First-principles data

[r2SCAN+rVV10] La4Th2C3 in P-3m1, no. 164: density ρ = 7.44 g cm⁻³, E_coh per atom = 6.12 eV/atom, density of states at the Fermi level = 0.457 per eV per atom